{"compound": "Y3Ag3ZrSe8", "space_group": "R-3m", "method": "r²SCAN+rVV10", "Vzz(Ag) [×10²¹ V/m²]": -0.92, "EFG asymmetry parameter η at the Ag site": 0.39, "Vzz(Y) [×10²¹ V/m²]": 1.54, "EFG asymmetry parameter η at the Y site": 0.33, "Vzz(Zr) [×10²¹ V/m²]": 0.35, "EFG asymmetry parameter η at the Zr site": 0.00}
{"compound": "tetragonal Rh₂NiYB", "space_group": "No. 123", "method": "r2SCAN", "Vzz(Y) [×10²¹ V/m²]": -1.87, "EFG asymmetry parameter η at the Y site": 0.00, "Vzz(Ni) [×10²¹ V/m²]": 2.47, "EFG asymmetry parameter η at the Ni site": 0.00, "magnitude of the Ni quadrupole coupling constant [MHz]": 9.68, "highest pure quadrupole resonance frequency of nickel [MHz]": 4.84}